Calculated properties

Q: What does PBEsol give for ScNbSi<sub>4</sub>(110) [F222] (6.4 Å thick film)?
A: The density of states within about 0.2 eV of the Fermi level is 0.682 states/eV per atom.

Task: estimate the r²SCAN result for TiTaRe<sub>2</sub>(110) [Fm-3m] (4.5 Å thick film).
Answer: density of states within about 0.2 eV of the Fermi level 1.152 states/eV per atom

Task: estimate the PBEsol result for CoFe [Pm-3m].
Answer: density of states within about 0.2 eV of the Fermi level 0.754 states/eV per atom, mean Fermi velocity 3.385 10⁵ m/s, spin polarisation near the Fermi level -63.72 % and largest spin moment on one atom 2.684 μB
In the lab, CoFe (Pm-3m) shows an ordered moment of 2.9 μB (for Fe, ordered alloy, neutron diffraction and magnetometer).

Task: estimate the WC result for Fe<sub>5</sub>CoNi<sub>4</sub> [P2/m].
Answer: density of states within about 0.2 eV of the Fermi level 0.745 states/eV per atom, spin polarisation near the Fermi level -42.74 % and largest spin moment on one atom 2.618 μB

Task: estimate the PBE result for TiNiSi(001) [P4/nmm] (12.4 Å thick film).
Answer: density of states within about 0.2 eV of the Fermi level 0.557 states/eV per atom

Task: estimate the PBEsol result for MnFe<sub>3</sub> [Cmmm].
Answer: density of states within about 0.2 eV of the Fermi level 1.041 states/eV per atom, mean Fermi velocity 3.049 10⁵ m/s, spin polarisation near the Fermi level 42.11 % and largest spin moment on one atom 2.214 μB

Q: What does PBE give for hexagonal NiS(10-10) (12.0 Å thick film)?
A: The density of states within about 0.2 eV of the Fermi level is 0.728 states/eV per atom.

Q: What does r²SCAN give for B2 NiAl [Pm-3m]?
A: The density of states within about 0.2 eV of the Fermi level is 0.404 states/eV per atom and the mean Fermi velocity is 7.476 10⁵ m/s.

Task: estimate the MS2 result for NbW<sub>2</sub>S<sub>5</sub>Se [Cm].
Answer: density of states within about 0.2 eV of the Fermi level 0.347 states/eV per atom

Task: estimate the PBE result for the (11-20) surface of TiNbCN [R3m] (4.6 Å film).
Answer: density of states within about 0.2 eV of the Fermi level 0.491 states/eV per atom

Task: estimate the r²SCAN result for LiRuGa<sub>2</sub>(110) [Fm-3m] (10.7 Å thick film).
Answer: density of states within about 0.2 eV of the Fermi level 0.441 states/eV per atom

Task: estimate the PBEsol result for Ru(11-20) (4.1 Å thick film).
Answer: density of states within about 0.2 eV of the Fermi level 1.522 states/eV per atom

Task: estimate the AM05 result for WAs(110) [I4<sub>1</sub>md] (7.1 Å thick film).
Answer: density of states within about 0.2 eV of the Fermi level 0.583 states/eV per atom

Q: What does PBEsol give for MgCo<sub>2</sub>(10-10) [P6<sub>3</sub>/mmc] (8.2 Å thick film)?
A: The density of states within about 0.2 eV of the Fermi level is 1.009 states/eV per atom, the spin polarisation near the Fermi level is -53.10 % and the largest spin moment on one atom is 1.605 μB.

Task: estimate the PBE result for WTiO<sub>4</sub>(100) [Imm2] (4.0 Å thick film) (remark: doubtful).
Answer: density of states within about 0.2 eV of the Fermi level 0.291 states/eV per atom and spin polarisation near the Fermi level -11.23 %

Q: What does PBE give for SrPtIn<sub>2</sub> [Cmcm]?
A: The density of states within about 0.2 eV of the Fermi level is 0.440 states/eV per atom.